Within transition-state theory on HSE06-D3(BJ)//r2SCAN+rVV10, the reaction O-H* + Hf(NMe2)4 → O-Hf(NMe2)3* + HNMe2 (Hf(NMe2)4 = tetrakis(dimethylamido)hafnium) at a full inhibitor layer of 1,2-ethanedithiol (bound by ethanedithiol + OH* → C2H5S2* + H2O; 3.3 per nm²) on amorphous HfO2 with 6.7 OH per nm² (1.19 nm² cell, gas at 10 Pa) (remark: not checked against measurements; from a constrained structure, not a true saddle; one patch of a glass that a learned potential made; with estimated vibrations) is found to have a log10(k/s⁻¹) from the adsorbed state at 250 °C of -4.9.
Within transition-state theory on ωB97M-V//r2SCAN+rVV10, the reaction N-H* + Hf(MeCp)2Me(OMe) → N-Hf(MeCp)2(OMe)* + CH4 (Hf(MeCp)2Me(OMe) = methoxo(methyl)bis(methylcyclopentadienyl)hafnium) on low-cristobalite SiO2(101) carrying 4.9 surface-bound NH2 species per nm² (1.63 nm² surface unit cell, gas-phase pressure of 10 Pa) (remark: r2SCAN+rVV10 missed its lab check on sticking probabilities; the slab has a lower form; the surface is metastable, as it has a lower form; with estimated vibrations) is found to have a log10(k/s⁻¹) from the adsorbed state at 250 °C of -3.2.
The reaction [C4H9S]* + SiH(NMe2)3 → NMe2* + [C4H9S]SiH(NMe2)2 (SiH(NMe2)3 = tris(dimethylamino)silane) at a full inhibitor layer of butanethiol (bound by BuSH → C4H9S* + ½ H2; 6.1 per nm²) on bare copper(111) (1.48 nm² surface unit cell, gas-phase pressure of 10 Pa) was studied in transition-state theory on optB88-vdW//r2SCAN+rVV10 (remark: not checked against measurements; a surface atom is drawn up, over an unknown barrier; an inhibitor lifts off the surface, over an unknown barrier; from a constrained structure, not a true saddle; with estimated vibrations), where its log10(k/s⁻¹) from the adsorbed state at 250 °C equals -32.9.
The reaction Mo(cht)(CO)3 → Mo(cht)(CO)2* + CO* (Mo(cht)(CO)3 = tricarbonyl(cycloheptatriene)molybdenum) at a full inhibitor layer of trimethoxy(propyl)silane (bound by Si(nPr)(OMe)3 → SiC5H13O2* + CH3O*; 1.7 per nm²) on bare TiN(100) (1.78 nm² cell, gas at 10 Pa) was studied in transition-state theory on optB88-vdW//r2SCAN+rVV10 (remark: not checked against measurements; the top may be a constrained point on the way into the layer; with estimated vibrations), where its log10(k/s⁻¹) from the adsorbed state at 250 °C equals -2.8.
Within transition-state theory on rev-vdW-DF2//r2SCAN+rVV10, the reaction [C2H3O2]* + WF6 → F* + [C2H3O2]WF5* at a full inhibitor layer of acetic acid (bound by AcOH → C2H3O2* + ½ H2; 7.4 per nm²) on bare tungsten(110) (1.48 nm² surface unit cell, gas-phase pressure of 10 Pa) (remark: not checked against measurements; a higher saddle may lie on the way; its electronic state is in doubt; the adsorbed precursor is ionized, so this holds only at about one per cell; with estimated vibrations) is found to have a log10(k/s⁻¹) from the adsorbed state at 400 °C of -14.9.